Simulation summary

Calculations on Pt12GaSn3 (space group P4/mmm, no. 123) with OFR2 yield a density of states within about 0.4 eV of the Fermi level of 0.396 states/eV per atom.
With LDA, we obtain for the point defect Se_S (site 3 of 4) in WSnS4 (space group P-3m1, no. 164) (1 out of 24) a substitution energy of 0.40 eV.
Calculations on the point defect H_i^0 in CuCrO2 (space group C2/m, no. 12) (32-atom host supercell) with M06-2X (remark: doubtful) yield a computed widest gap near the Fermi level of 4.719 eV. As measured, undoped CuCrO2 (R-3m) has a band gap of 3.2 eV.
Calculations on a sheet of ZrP2O6F2 with r²SCAN+SOC yield an electron affinity of 3.37 eV.